* PuRh3 (Pm-3m), +2% equibiaxial strain in (110): PBEsol average DOS within approximately ±0.2 eV of the Fermi level 4.267 states/eV per atom, ⟨v_F⟩ 1.003 10⁵ m/s, strain energy 12.28 meV per atom, half-trace of the in-plane stress tensor (compression negative) 6.561 GPa
* Cr2Ir (Fd-3m), +1% biaxial strain in the (001) plane, other dimensions held: r²SCAN average DOS within approximately ±0.2 eV of the Fermi level 0.698 states/eV per atom, strain energy 5.138 meV per atom, half-trace of the in-plane stress tensor (compression negative) 6.644 GPa